α-cristobalite SiO2(101) at a hydroxyl coverage of 4.9 nm⁻² (one OH per silanol Si), reaction O-SiH3* + glycol → O-SiH2(OCH2CH2OH)* + H2 (co-reactant's ligand exchange; following O-H* + SiH3(NiPr2) → O-SiH3* + HNiPr2; the grafted Si is bonded to one O of the surface), periodic cell with a 1.63 nm² cross section by r²SCAN+rVV10 → lower bound on the imaginary barrier frequency ω‡ 1039 cm^-1
amorphous Si2N2O terminated with 1.7 NH2, 3.4 OH and 3.4 NH groups per nm², etch step (*N)(*O)2SiF + HF(g) + HF(g) → (*N)(*O)SiF2 + *OH + HF(g) (HF breaking the Si-O back bond, with a second HF as the proton's relay), initial d(Si–F) = 1.59 Å, d(Si–O) = 1.62 and 1.62 Å, d(Si–N) = 1.70 Å at the reacting Si, cleaved bond 1.62 Å, cell area 1.18 nm² by r²SCAN+rVV10 (remark: one patch of a glass that a learned potential made; one site of one small amorphous model; the surface is metastable, as it has a lower form; so low a frequency is only rough) → TS imag. freq. (lower limit) 169 cm^-1
otherwise H-covered Si(001)-2×1, reaction GeCl3* + H* → GeCl2* + HCl(g) (elimination from an adsorbed fragment; the group's Cl leaves with the other site's H) at neighbouring atoms of two dimers in one row (Ge-GeCl3 and Ge-H), 2.36 nm² cell by r²SCAN+rVV10 (remark: so low a frequency is only rough) → lower bound on the imaginary barrier frequency ω‡ 126 cm^-1